When Cs2NaGaBr6 (Fm-3m, #225) is calculated with r2SCAN, the ε(0) is 8.
We ran PBEsol on Ca4Mg2Sb3As (Cm, #8) (remark: doubtful) and found that its ε(0) is 18.
When unstrained SrO (cubic, Fm-3m) is measured, the static permittivity is 13.3. We ran PBEsol on rock salt strontium oxide ((001) biaxial strain, ε = -0.8%) and found that its ε(0) is 19.
When silver thiophosphate (Ag3PS4) (Pmn21, #31) ((100) biaxial strain, ε = +1%) is calculated with r2SCAN, the ε(0) is 9.